Computed values

| compound | space group | case | theory | remark | Voronoi spin population of the atom [electrons] | integrated s spin density inside the atomic PAW sphere [electrons] | site-projected net spin of p character (PAW sphere) [electrons] | d-projected spin magnetization within the atom's PAW sphere [electrons] |
|---|---|---|---|---|---|---|---|---|
| diamond cubic Si | Fd-3m | Cd on Si's site, charge 0, spin 1, about C3v symmetry, nucleus: Si with 4 Si at 2.36 Å, 3.73 Å from the atom with the most spin, mean of 6 alike | HSE06 hybrid DFT | the ground state is unsure | 0.035 | 0.002 | 0.014 | 0.001 |